Simulation summary

Interstitial O in Zn4SeS3 (P-43m) (an ordered alloy) was studied in HSE06 hybrid DFT (remark: a lower state may be missing; this method missed its lab check), where its lowest stable defect charge state equals -2 e.
Co replacing Li in ferroelectric LiO$_{3}$Ta was studied in r2SCAN with HSE06 band edges (remark: a further charge may be stable; this method missed its lab check), where its lowest stable defect charge state equals 0.00 e.
Sb replacing Se in triclinic Ge$_{4}$S$_{3}$Se (P-1, No. 2) (alloy with ordered site occupancies) was studied in HSE06 hybrid DFT (remark: a further charge may be stable; not checked against measurements), where its lowest stable defect charge state equals -1 e.
Pd replacing Ge in α-quartz GeO$_{2}$ was studied in r2SCAN with HSE06 band edges (remark: a charge may not be stable; a further charge may be stable), where its lowest stable defect charge state equals -4 e.
Within DD-RSH-CAM, Ir replacing Hf in monoclinic HfO$_{2}$ (P2$_{1}$/c, No. 14) (remark: a further charge may be stable) is found to have a lowest stable defect charge state of -5 e.
Within HSE06 hybrid DFT, Ir on Mg's site in rutile MgF2 (P42/mnm) (remark: a charge may not be stable) is found to have a lowest stable defect charge state of -3 e.
Within HSE06 hybrid DFT, an interstitial As atom in orthorhombic S$_{3}$Sb$_{2}$ (remark: a lower state may be missing; this method missed its lab check) is found to have a lowest stable defect charge state of -3 e.
An interstitial Ta atom in cubic AlGa$_{3}$P$_{4}$ (P-43m, No. 215) (alloy with ordered site occupancies) was studied in DD-RSH-CAM (remark: a lower state may be missing; a further charge may be stable; this method missed its lab check), where its lowest stable defect charge state equals -1 e.
Within r2SCAN with HSE06 band edges, Rh replacing Hf in HfO$_{4}$Zr (P2$_{1}$, No. 4) (alloy with ordered site occupancies) is found to have a lowest stable defect charge state of -5 e.
Within HSE06 hybrid DFT, Mn replacing Zr in rhombohedral O$_{6}$Pb$_{2}$TiZr (R3m, No. 160) (remark: the carriers may be the host's own; a charge may not be stable; a further charge may be stable; this method missed its lab check) is found to have a lowest stable defect charge state of -3 e.
Ce replacing Mo in 2H-MoTe$_{2}$ (P6$_{3}$/mmc, No. 194) was studied in HSE06 hybrid DFT (remark: not checked against measurements), where its lowest stable defect charge state equals -2 e.
Within DD-RSH-CAM, Pd on Sb's site in rhombohedral Sb2Te3 (R-3m) (remark: a charge may not be stable; a lower state may be missing; a further charge may be stable; this method missed its lab check) is found to have a lowest stable defect charge state of -3 e.